First-principles data

We ran PET-OMat-S (machine-learned potential) on TiNbMoZn (P4mm) (remark: without LO-TO splitting) and found that its top optical phonon is 258 cm⁻¹. We ran HISS on HfTi3C2N2 (I4/mmm) and found that its density of states within about 0.2 eV of the Fermi level is 0.230 states/eV per atom. We ran DFT (PBEsol) on trigonal Sc3Al2GaN6 (P3m1) and found that its calculated band gap is 2.65 eV. When monoclinic ordered Sn0.25Si0.25Ge0.5 (Pm) is calculated with DFT (r2SCAN), the mean distance from Ge to its 4 nearest neighbours is 2.529 Å and the mean distance from Si to its 4 nearest neighbours is 2.486 Å. We ran optB86b-vdW on Cd4HgS3Te2 (R3m) (+4.5% shear strain between [11-20] and [1-100]) and found that its calculated band gap is 0.00 eV. We ran DFT (PBEsol) on monoclinic Ca4TeSF4 (C2/m) (on the lattice of Ca4SeSF4) and found that its lowest optical phonon at the zone centre (negative if imaginary) is 90.72 cm⁻¹, its mean electronic relative permittivity is 3.959 and its long-wavelength refractive index (mean over directions) is 1.990. We ran hybrid DFT (HSE06) on rhombohedral ordered PbMgS1.5Se0.5 (R-3m) and found that its volume is 22.6 Å³ per atom. We ran DFT (r2SCAN) on Mg2Y6Ga3Si (I4mm) (-2.4% biaxial strain in the (001) plane, other dimensions held) and found that its density of states within about 0.4 eV of the Fermi level is 0.559 states/eV per atom, its energy relative to the unstrained cell is 12.20 meV/atom and its mean in-plane stress, positive in tension is -3.533 GPa. When Ca2Ag2SeTeF2 (P4mm) (on the lattice of Sr2Ag2SeTeF2) is calculated with PBE0 (remark: without LO-TO splitting), the top optical phonon is 259 cm⁻¹. When monoclinic Pb2HgSn3Se6 (C2/m) is calculated with hybrid DFT (HSE06), the calculated band gap is 0.56 eV. We ran DFT (LDA) on rhombohedral PdPtH6 (R-3) (+0.8% biaxial strain in the (10-10) plane) and found that its density of states within about 0.2 eV of the Fermi level is 0.134 states/eV per atom, its energy relative to the unstrained cell is 0.077 meV/atom and its mean in-plane stress, positive in tension is 0.415 GPa. When YScCu4 (C2/m) is calculated with DFT (r2SCAN), the lowest optical phonon at the zone centre (negative if imaginary) is 91.96 cm⁻¹.